{"formula": "rhombohedral chromic sulfide", "case": "phosphorus on the sulfur site, substituted fraction x = 1/18", "xc": "GGA-PBEsol", "total magnetic moment per cell [Bohr magnetons]": 0.986, "largest on-site spin moment [Bohr magnetons]": 2.449}
{"formula": "ordered Ge0.25Si0.75", "sg": "#156", "case": "arsenic on the silicon site (site 8 of 9), substituted fraction x = 1/36", "xc": "GGA-PBE", "remark": "doubtful: the moment doesn't fit the electron count, so bands are partly filled on this k-mesh", "total magnetic moment per cell [Bohr magnetons]": 0.731, "largest on-site spin moment [Bohr magnetons]": 0.022}
{"formula": "TaNbO5", "sg": "#6", "case": "nitrogen on the oxygen site (next to 2 Ta), substituted fraction x = 1/20", "xc": "LDA", "total magnetic moment per cell [Bohr magnetons]": 1, "largest on-site spin moment [Bohr magnetons]": 0.474}
{"formula": "ScGa2AlN4", "sg": "#156", "case": "tin on the aluminum site, substituted fraction x = 1/4", "xc": "HSE06", "remark": "doubtful", "total magnetic moment per cell [Bohr magnetons]": 0.493, "largest on-site spin moment [Bohr magnetons]": 0.080}
{"formula": "Mg4ZnO5", "sg": "R-3m", "case": "neutral Zn vacancy, 40-atom cell", "xc": "GGA-PBEsol", "total magnetic moment per cell [Bohr magnetons]": 1.998, "largest on-site spin moment [Bohr magnetons]": 0.202}
{"formula": "InGa2P3", "sg": "#156", "case": "neutral vacancy on the phosphorus sublattice (next to 1 Ga and 3 In), cell size N_atoms = 24", "xc": "PBE0", "remark": "doubtful", "total magnetic moment per cell [Bohr magnetons]": 0.500, "largest on-site spin moment [Bohr magnetons]": 0.066}
{"formula": "Zr2SiGeO8", "sg": "C2", "case": "neutral Zr vacancy (site 2 of 2), 24-atom cell", "xc": "GGA-PBEsol", "remark": "doubtful: it relaxed to a cell whose proportions differ from the given one's by over 8%", "total magnetic moment per cell [Bohr magnetons]": 3.998, "largest on-site spin moment [Bohr magnetons]": 0.637}
{"formula": "CoNiAl2", "sg": "#123", "case": "neutral hydrogen at an interstitial site, cell size N_atoms = 32", "xc": "GGA-PBE", "remark": "doubtful", "total magnetic moment per cell [Bohr magnetons]": 4.474}
{"formula": "Al2AsBi", "sg": "#156", "case": "neutral antisite arsenic on the aluminum sublattice (next to 1 As and 3 Bi), cell size N_atoms = 36", "xc": "GGA-PBE", "remark": "doubtful", "total magnetic moment per cell [Bohr magnetons]": 0.249, "largest on-site spin moment [Bohr magnetons]": 0.029}
{"formula": "hexagonal perovskite rubidium nickel trichloride", "case": "neutral vacancy on the chlorine sublattice, cell size N_atoms = 30", "xc": "GGA-PBEsol", "remark": "not the ground state", "total magnetic moment per cell [Bohr magnetons]": 11, "largest on-site spin moment [Bohr magnetons]": 1.436}
{"formula": "kyanite (Al2SiO5)", "sg": "P-1", "case": "neutral Al vacancy (site 4 of 4), 32-atom cell", "xc": "GGA-PBEsol", "total magnetic moment per cell [Bohr magnetons]": 3.001, "largest on-site spin moment [Bohr magnetons]": 0.444}
{"formula": "InGaAl4N6", "sg": "P3m1", "case": "neutral N vacancy (site 2 of 6), 36-atom cell", "xc": "GGA-PBE", "remark": "doubtful", "total magnetic moment per cell [Bohr magnetons]": 0.121, "largest on-site spin moment [Bohr magnetons]": 0.005}
{"formula": "Li3CrO4 (lithium chromate(V))", "sg": "#31", "case": "neutral antisite lithium on the chromium sublattice, cell size N_atoms = 32", "xc": "PBE+U", "total magnetic moment per cell [Bohr magnetons]": 1, "largest on-site spin moment [Bohr magnetons]": 0.390}
{"formula": "calcite-type aluminium orthoborate", "sg": "#167", "case": "zinc on the aluminum site, substituted fraction x = 1/8", "xc": "GGA-PBE", "total magnetic moment per cell [Bohr magnetons]": 0.931, "largest on-site spin moment [Bohr magnetons]": 0.077}
{"formula": "ScSnSe2I", "sg": "#119", "case": "aluminum on the tin site, substituted fraction x = 1/5", "xc": "GGA-PBE", "remark": "doubtful", "total magnetic moment per cell [Bohr magnetons]": 0.500, "largest on-site spin moment [Bohr magnetons]": 0.028}
{"formula": "AlP (aluminum monophosphide)", "sg": "#119", "case": "neutral vacancy on the aluminum sublattice, -2% biaxial strain in the (001) plane, 32-atom supercell", "xc": "PBE+D3(BJ)", "remark": "doubtful: the moment doesn't fit the electron count, so bands are partly filled on this k-mesh", "total magnetic moment per cell [Bohr magnetons]": 0.698, "largest on-site spin moment [Bohr magnetons]": 0.127}